Calculations on a Si dangling bond (backed by three Si, a centre of the Pb family) near the interface of SiO2 on Si(001) (model 2) (1.1 Å into the Si from interface 1, total charge 0, reaction: Si• + H2 → Si-H + H) with r²SCAN+rVV10 + transition-state theory with a kT/h prefactor (remark: one path at one site in one model; the released atom ends up bonded, not free; the same calculation in HSE06 missed its lab check) yield a log10(k_f/s⁻¹) with zero-point energy correction at 125 °C of 3.7 and a log10(k_f/s⁻¹) with zero-point energy correction at 400 °C of 7.7.

With HISS + transition-state theory with a kT/h prefactor, we obtain for regular O site near the interface between amorphous InGaZnO4 and amorphous SiO2 on top of it (1.3 Å into the amorphous InGaZnO4 from interface 1, total charge +1, reaction: O-H → H on another O, sought towards the channel's middle) (remark: one path at one site in one model; may include a change elsewhere in the stack; not checked against measurements) a log10(k_f/s⁻¹) with zero-point energy correction at 125 °C of 3.8, a log10(k_f/s⁻¹) with zero-point energy correction at 400 °C of 7.7, a log10 of the ZPE-corrected reverse rate constant in s⁻¹ at 125 °C of 5.3 and a log10 of the ZPE-corrected reverse rate constant in s⁻¹ at 400 °C of 8.7.

With RPBE + transition-state theory with a kT/h prefactor, we obtain for a C dangling bond (backed by three Si, a C adatom over a second-layer C) near the interface of SiO2 on the polar faces of 4H-SiC (0.5 Å into the amorphous SiO2 from interface 1, the Si face, (0001), of 4H-SiC against SiO2, total charge 0, reaction: C• + H2 → C-H + H) (remark: one path at one site in one model; the released atom ends up bonded, not free; the same calculation in HSE06 missed its lab check) a log10(k_f/s⁻¹) with zero-point energy correction at 125 °C of 7.5, a log10(k_f/s⁻¹) with zero-point energy correction at 400 °C of 9.9, a log10 of the ZPE-corrected reverse rate constant in s⁻¹ at 125 °C of -14.2 and a log10 of the ZPE-corrected reverse rate constant in s⁻¹ at 400 °C of -2.9.

With HSE06 + transition-state theory with a kT/h prefactor, we obtain for a Si dangling bond (backed by two Si and one Ge, a model of the Pb1 centre) near the interface of SiO2/Si0.75Ge0.25(001) strained to Si (1.0 Å into the Si0.75Ge0.25 from interface 1, total charge 0, reaction: Si• + HF → Si-F + H) (remark: one path at one site in one model; a route with other bond changes is lower; an end point may not be fully relaxed; more than one step, with one saddle converged; the path dips below its start; not checked against measurements) a log10(k_f/s⁻¹) with zero-point energy correction at 125 °C of -8.3 and a log10(k_f/s⁻¹) with zero-point energy correction at 400 °C of 0.6.